DFT results

Calculations on an unsupported 3-cation-layer (010) slab cleaved from ferroelectric o-ZrO2 (Pca21) (bulk P ∥ c, clean slab) with r2SCAN on r2SCAN+rVV10 geometries (remark: not checked against measurements) yield an energy of the parent bulk crystal relative to the bulk monoclinic (P21/c) phase of 50.0 meV per cation.
Calculations on a freestanding HfO2 membrane with (110) faces and 8 cation layers, derived from the cubic Fm-3m polymorph (H2O uptake: 2 per 36 Å² per face) with r2SCAN on r2SCAN+rVV10 geometries (remark: not checked against measurements) yield an energy of the parent bulk crystal relative to the bulk monoclinic (P21/c) phase of 233.2 meV per cation.
With r2SCAN on r2SCAN+rVV10 geometries, we obtain for an unsupported 6-cation-layer (111) slab cleaved from ferroelectric o-Hf0.5Zr0.5O2 (Pca21) (polar axis: c, ordering: alternate Hf and Zr planes, adsorbates: none) (remark: not checked against measurements) an energy of the parent bulk crystal relative to the bulk monoclinic (P21/c) phase of 54.6 meV per cation and a vacuum level (VL) offset of the +P face with respect to the −P face of -2.31 eV.